Computed values

Compound & Case & Method & Remark & Log10 of the uptake rate on Mo(110) over that on chlorinated HfO2 (150 °C) & Log10 of the uptake rate on Mo(110) over that on chlorinated HfO2 (250 °C) & Log10 of the uptake rate on Mo(110) over that on chlorinated HfO2 (350 °C) \\
\hline
bare Mo(110) versus chlorinated monoclinic HfO2(-111), with 2.3 terminal Cl and 6.9 bridging Cl per nm² & initial uptake of Mo(CO)6 with no inhibitor, precursor partial pressure 10 Pa & transition-state theory on r2SCAN+rVV10 (no better than guessing on published processes) & this method missed its lab check on sticking probabilities; first steps on ideal surfaces, not a film's selectivity; this approach missed its lab check on selectivity; uptake on Mo(110) may be too high & 15.8 & 13.3 & 11.6 \\